Calculated properties

[DFT-r2SCAN] Sr₂Ag₃Sn₄Ge (P4̄m2): CIELAB lightness L* = 78, color coordinate a* = -1, CIELAB b* = 0.00, CIELAB chroma C* = 1